Calculated properties

Formula; Space group; Theory; Remark; Result
Cs12Ag5BiCuTa5Te24; F222; HSE06 hybrid DFT; -; calculated electronic band gap E_g with SOC included 0.88 eV
K8FeSb7S16; C2; HSE06 hybrid DFT; -; calculated electronic band gap E_g with SOC included 1.84 eV
TlAgMg₂₄Cd₆O₃₂; Cm, monoclinic; r2SCANh; -; "calculated electronic band gap E_g with SOC included 1.90 eV; ρ 4.23 g cm⁻³; signed distance to the hull of all other phases (positive above) 124 meV per atom"
Cu₁₂Zn₆SnSi₅Te₁₂S₁₂; C2, monoclinic; r2SCANh; -; "calculated electronic band gap E_g with SOC included 1.46 eV; ρ 5.19 g cm⁻³; signed distance to the hull of all other phases (positive above) 58 meV per atom"
Ca₉Sb₂(BO₃)₃As; P6₃/mmc, hexagonal; HSE06 hybrid DFT; -; calculated electronic band gap E_g with SOC included 2.67 eV
K₃Sr₁₆Sm₅SbAsS₂₂; P1, triclinic; HSE06 hybrid DFT; 4f levels left out; calculated electronic band gap E_g with SOC included 1.81 eV
Al₇TiMo₈O₂₄; Pm, monoclinic; r2SCAN+U; -; calculated electronic band gap E_g with SOC included 2.11 eV
Sm₄Cd₂PdPtO₁₂; R3, rhombohedral; HSE06 hybrid DFT; 4f levels left out; calculated electronic band gap E_g with SOC included 2.70 eV